Computed values

Q: What does rSCAN give for silicon monotelluride (space group P6_3/mmc) (remark: doubtful: it includes the strain energy of another functional's geometry)?
A: The energy relative to the Cmc21 structure is 416.1 meV/atom.